At the r2SCAN molecular dynamics level, the O primary knock-on atom (PKA) in SiO2 (180-atom α-quartz-type supercell at 0 K, primary knock-on atom with 2 bonded Si neighbors, impulse approx. 3° from a PKA→Si bond vector and 3° from the direction toward a bonded neighbor, polar angle 71° from c, Si atom at forward distance 1.6 Å and perpendicular distance 0.1 Å) shows a largest single-atom E_kin excluding the struck atom, following a recoil of 11.9 eV of 7.1 eV, a largest single-atom E_kin excluding the struck atom, following a recoil of 14.3 eV of 8.9 eV, a largest single-atom E_kin excluding the struck atom, following a recoil of 17.2 eV of 10.9 eV, a largest single-atom E_kin excluding the struck atom, following a recoil of 20.6 eV of 13.5 eV, a largest single-atom E_kin excluding the struck atom, following a recoil of 24.8 eV of 16.6 eV and a largest single-atom E_kin excluding the struck atom, following a recoil of 29.7 eV of 20.5 eV.
At the DFT (r2SCAN) level, the 16 non-hydroxyl O atoms (those within 4 Å of the defect) at interstitial H (charge +1; as a hydroxyl; nearest metals Ga at 2.4 Å, Ga at 2.6 Å, In at 2.7 Å, Ga at 2.8 Å and Ga at 3.0 Å) in a-InGaZnO (In:Ga:Zn = 2:3:1) (remark: not checked against measurements; a learned potential made the glass; without the cell's charged background, about 0.2 eV higher per unit of positive charge) shows a mean O 1s ΔBE (initial state, same atoms, defective minus defect-free) of -0.01 eV.
At the hybrid DFT (HSE06) level, the F–Ca complex (F_O–Ca_Hf) in monoclinic HfO2 (space group P21/c, #14) (charge 0, spin 1/2, on the O site with 3 Hf at a mean 2.08 Å, about C1 symmetry, nucleus: O with 2 Hf at 2.04 to 2.12 Å, 1 O at 2.13 Å and 1 Ca at 2.35 Å, with the most spin) (remark: this charge is never the stable one) shows a p-orbital spin population in the atom's PAW sphere of 0.518 electrons.
At the DFT (r2SCAN) level, the vacancy–N complex (Vac_Zn–N_O) in ZnO (charge -2, Cs symmetry, local vibrational mode: the highest of 3) (remark: its lab check passed, but had no case like this) shows an ω_harm of 661 1/cm and a harmonic frequency ω with nitrogen-15 substituted for the defect's nitrogen-14 atom of 642 1/cm.
At the DFT (PBEsol) level, wurtzite-type AlN with yttrium on 8.33% of the cation sites, filling adjoining basal planes sequentially (stress-free conditions, Al44Y4N48 computational cell, concerted polarization reversal of the whole cell via the layered hexagonal geometry) shows a spontaneous polarization P_s (half the switched charge along c) of 127.9 μC/cm2.
At the DFT (r2SCAN) level, interstitial Ir (Ir_i) in GaAs (lowest-energy configuration for each charge state) shows a trap level E_t − E_v (0/-) of 0.80 eV, a pressure derivative of the (0/-1) level position above the valence-band maximum of -2 meV/GPa and a pressure coefficient of the (0/-1) transition level relative to the conduction band, as depth below the CBM of 113 meV/GPa.
According to DFT (r2SCAN), interstitially incorporated Zn in amorphous ZrB2 (relaxed from the largest voids, site-averaged) (remark: this method missed its lab check; a learned potential made the glass; single hops understate the barrier to diffusion) has a min E_m (single hop) of 1.87 eV and a solution energy at the easiest hop's saddle against bulk Zn of 2.48 eV.
At the r2SCAN+rVV10 on rescaled rev-vdW-DF2 geometries level, inward diffusion of H at the Pd(111) surface (the most weakly bound atom of an adsorbed layer of 10.1 H atoms/nm² (6 per cell), with the others left on the surface, from its most stable site on the surface to that up to 2.15 Å deep) (remark: not checked against measurements) shows an overall activation energy (no ZPE) of 0.45 eV.
At the hybrid DFT (HSE06) level, a Ge vacancy defect (Vac_Ge) in alpha-quartz GeO2 (total magnetic moment 0 μB for q = 0 and 1 μB for q = -1, metastable configuration at q = -1) (remark: one charge is never the lowest (negative U)) shows a mass-weighted structural difference ΔQ = (Σ m_i ΔR_i²)^½ between charge states 0 and -1 of 6.46 amu^½ Å and a max. atomic displacement, 0/-1 of 0.39 Å.
At the PBE0-D3(BJ)//ωB97X-D3(BJ) level, the gas-phase dissociation Hf(vinyl)(NMe2)3 → Hf(NMe2)3 + C2H3 (remark: not checked against measurements) shows a ΔE_diss(0 K) of 3.77 eV.
At the DFT (r2SCAN) level, H-free amorphous silicon oxycarbide (9% C) with one extra Ir atom (E_F = E_CBM − E_g/2) (remark: not checked against measurements; the glass is a bond-switching model) shows a ground-state charge state of 0.00 e.
At the CCSD(T)//ωB97X-D3(BJ) level, the gas-phase dissociation Mo(EtCp) → Mo + EtCp (remark: not checked against measurements) shows a ΔE_diss(0 K) of 2.30 eV.
According to r2SCAN+rVV10, m-HfO2 (space group P21/c) with substitutional La at 12.5% and Si at 6.25% of cation sites plus charge-compensating vacancies at 3.12% of O sites (fully relaxed, single Hf26La4Si2O62 SQS) (remark: not checked against measurements; a more distorted form of the stress-free monoclinic phase is lower) has an average ion-clamped dielectric constant ε_∞ of 4.41.
At the DFT-LDA level, Hf0.5Zr0.5O2:Ti (Pca2₁, Ti on 12.5% of cation sites) (epitaxially strained to the (111) plane of the polar phase at 0% biaxial strain, in its own lowest-energy orientation, single Hf14Zr14Ti4O64 SQS) (remark: not checked against measurements) shows a total energy difference with respect to the Pca2_1 ferroelectric film of 0.0 meV per formula unit.
According to DFT (r2SCAN), Si on Al's site next to interstitial O in alpha-Al2O3 (space group R-3c) (charge -3, C1 symmetry, further mode above the host's phonon bands: the only one, largest on an O with 4 Al as neighbours) (remark: may depend on the cell's size and k-points) has an ω_harm of 912 1/cm.
At the ωB97M-V/SMD//B3LYP-D4 level, the aqueous cleavage of the Si-N bond of SiF3-NHCH3 (a cluster model of SiCN) by water (3 further explicit waters, in pure water, associative path) (remark: this method missed its lab check; in ωB97M-V/SMD it lies below a neighboring minimum, so is no barrier from that side) shows a G(TS1) − G(separated reactants) for Si–O formation at 25 °C of 23.9 kJ/mol and a ΔG(TS3, 2 H transfers) vs. separated reactants at 25 °C of 15.5 kJ/mol.
According to DFT (r2SCAN), Ge dangling bond back-bonded to two Ge and one O near the SiO2/Ge(001) interface (0.6 Å into the Ge from interface 1, total charge +1, reaction: Ge-H → bare Ge + H in a nearby bond) (remark: one path at one site in one model; a carrier stays in the bands, so the reacting atoms have another charge; not checked against measurements) has an E_TS − E_IS of 1.79 eV, an E_a,rev of 0.56 eV and a ΔE_rxn of 1.23 eV.
At the DFT (PBEsol) level, Zr at the Σ3 (111)[1-10] symmetric tilt grain boundary in fcc Rh (one solute atom per 0.75 nm²) (remark: only its sign in r2SCAN was checked against measurements) shows a Rice-Wang change in work of separation per solute atom, solute at its most stable site on either fracture surface (negative if embrittling) of -0.30 eV.
According to r2SCAN with HSE06 band edges, a Si-for-O substitution (Si_O) in rhombohedral LaAlO3 (space group R-3c, #167) (remark: an unsure finite-size correction; a charge may not be stable; such peaks were too low in GaN) has an emission peak energy for radiative hole capture in charge state +3 of 1.69 eV.
According to a mean-field microkinetic model on optB88-vdW//rev-vdW-DF2 (worse than guessing on published processes), thermal atomic layer deposition of iridium on the Ir(100) surface from Ir(EtCp)(cod) followed by O3 and then H2 (doses: 10 Pa for 2 s then 100 Pa for 10 s then 100 Pa for 10 s, with 5 s purges, cod: 1,5-cyclooctadiene) (remark: this model missed its lab check; the model has no sink for the precursor's carbon, so any that stays limits growth; no sign that the precursor is stable; near this end, the outcome rests on a by-product's vapour pressure, which is very unsure; near this end, etching may be this functional's error) has a top of the ALD temperature window over a 50 to 400 °C sweep of 375 °C.
At the RPBE//rev-vdW-DF2 level, the reaction 19 HfSi(s) + HfCp2Cl2(g) → 19/2 HfSi2(s) + 10 HfC(s) + 1/2 HfCl4(g) + 5 H2(g) (remark: this method missed its lab check, putting depositions too far uphill) shows an electronic contribution to the reaction energy of -1.61 eV, a Δ_rG at 200 °C, p_i = 1 bar for every gas of -5.57 eV, a Δ_rG at 300 °C, p_i = 1 bar for every gas of -6.08 eV and a Δ_rG at 400 °C, p_i = 1 bar for every gas of -6.63 eV.
At the DFT (r2SCAN) level, intergranular diffusion of H along the Σ9 (221)[1-10] symmetric tilt boundary in fcc Cu (remark: this method missed its lab check) shows an energy of the segregated solute minus that at its most stable site in bulk Cu of -0.20 eV.
At the LDA on r2SCAN+rVV10 geometries level, a polar Pca2_1 Hf0.5Zr0.5O2(001) slab between the Ti faces of two TiN(111) electrodes shorted together (8 cation planes thick, ordered alloy, rock-salt TiN strained to fit the film, abrupt single-domain model, polarization counted from cubic fluorite, with 1/6 O added for each outermost cation at its top interface) (remark: not checked against measurements; sensitive to spin; such voltages were far off in lab checks, mostly with the wrong sign) shows a built-in potential difference at zero D field (electron SBH, top minus bottom) of 0.13 V.
According to DFT (r2SCAN), a P-for-O substitution (P_O) in Pb2ZrTiO6 (space group R3m, #160) (site 9b, coordination shell 1 Zr + 1 Ti + 1 Pb, d_avg = 2.19 Å) has a phosphorus Bader net charge at a total defect charge of +7 of 3.83 e.
At the DD-PBE0 on HSE06 geometries level, interstitial Rh (Rh_i) in β-Si3N4 (charge 0, spin 1/2, about C1 symmetry, nucleus: N with 3 Si at 1.75 Å, 2.58 Å from the atom with the most spin) shows an isotropic hyperfine parameter A_iso of ¹⁴N of 7.31 MHz, a ¹⁴N anisotropic hyperfine constant b (A∥ = a + 2b) of 1.51 MHz, a ¹⁴N NQCC of -1.63 MHz and an integrated spin magnetization in the atom's Voronoi volume of 0.029 electrons.
At the DFT (PBEsol) level, gallium-doped wurtzite ZnO (8.33% of the cation sites) with 4.17% compensating cation vacancies (zero pressure, single Zn42Ga4O48 SQS realization, lowest switching path found with all atoms free to move independently, 48 f.u.) (remark: not checked against measurements) shows a polarization reversal barrier of 44.3 meV per formula unit.
According to LAK on r2SCAN geometries, an O atom (neighbours Ga at 1.86 Å (which has 4 O), Ga at 1.98 Å (4 O), In at 2.14 Å (6 O); 3.08 Å from the defect) at an O vacancy holding one H (charge 0; as H on metal; the missing O was bonded to 1 In and 2 Ga; nearest metals Ga at 1.7 Å, Ga at 1.9 Å, Ga at 3.0 Å, Ga at 3.2 Å and In at 3.3 Å) in a-InGaO (In:Ga = 1:2) (remark: a learned potential made the glass; it may ionize in a larger cell; this form is never the stable one in HSE06) has a local s spin magnetization inside the PAW sphere of 0.010 electrons and a p-orbital spin population in the atom's PAW sphere of 0.072 electrons.
At the HSE06 on r2SCAN geometries level, an In atom (neighbours O at 2.08, 2.08, 2.14, 2.18 and 2.29 Å; nearest metal In at 3.11 Å; 3.27 Å from the defect) at an O vacancy with one H 3.2 Å away (charge 0; as H on metal; the missing O was bonded to 4 In; the metals nearest to the vacant site are In at 1.9 Å, In at 2.0 Å, In at 2.4 Å, In at 3.8 Å and In at 3.8 Å) in a-InGaO (In:Ga = 3:1) (remark: a learned potential made the glass; it may ionize in a larger cell; this form is never the stable one in HSE06) shows a local s spin magnetization inside the PAW sphere of 0.006 electrons, a p-orbital spin population in the atom's PAW sphere of 0.004 electrons and a d-orbital spin population in the atom's PAW sphere of 0.001 electrons.
According to optB88-vdW on rev-vdW-DF2 geometries, an ordered monolayer of the carboxylic acid C12H25NO2 (R-COOH → RCOO* + ½ H2, R = 11-aminoundecyl) on clean nickel (111) surface (remark: not checked against measurements; a small difference, which magnifies errors) has a grafting energy per additional molecule between grafting densities of 3.85 and 4.81 nm⁻² (negative = favourable) of -2.6 eV and a grafting energy per additional molecule between grafting densities of 4.81 and 5.50 nm⁻² (negative = favourable) of -2.0 eV.
At the ωB97M-V/SMD//B3LYP-D4 level, the aqueous Si(OH)F2-OSiH3 + OH⁻ reaction (Si–O cleavage, SiO2 cluster model) (1 extra explicit H2O, etchant concentration 1 mol/L, stepwise via adduct) (remark: this method missed its lab check; with so few waters the barrier may be far off) shows a ΔG‡ at 25 °C (maximum rise in G from the reactants or any prior minimum) of 64.6 kJ/mol and a log₁₀(k_TST/s⁻¹) per bond (25 °C, [etchant] = 1 M) of 1.5.
At the HSE06-D3(BJ)//r2SCAN+rVV10 level, the etch step (*Ge)GeF3 + HF(g) + NH3(g) → *GeH + GeF4(g) + NH3(g) (HF breaking the last Ge-Ge back bond, with NH3 as the proton's relay; once the site has reacted with 2 HF) on Ge(100)(2×1) with two H atoms per dimer (one on each Ge) (1.28 nm² supercell) (remark: r2SCAN+rVV10 missed its lab check on barriers; a higher saddle may lie on the way; the saddle covers only part of the step) shows an activation energy E_a with respect to the adsorbed reactant state of 1.59 eV, an E(TS) − E(separated reactants) of 0.51 eV and a max(E_later − E_earlier) over all pairs of states on the reaction pathway, desorption included of 1.62 eV.
According to r2SCAN-D4/SMD//B3LYP-D4, Si–Si bond cleavage by water in the Si cluster model Si(OH)3-SiH(SiH3)2 in the aqueous phase (3 additional explicit water molecules, pure water, associative mechanism) (remark: this method missed its lab check) has a ΔG(separated reactants → reactant complex) at 25 °C of 4.3 kJ/mol, a G(first intermediate, adduct) − G(separated reactants) at 25 °C of 50.0 kJ/mol, a ΔG(separated reactants → TS2) at 25 °C (H transfer with Si–Si bond breaking) of 74.2 kJ/mol, a second-intermediate free energy referenced to the free reactants (bond broken, entering group bonded to the centre, 25 °C) of 37.1 kJ/mol and a ΔG_PC relative to isolated reactants (T = 25 °C) of -79.0 kJ/mol.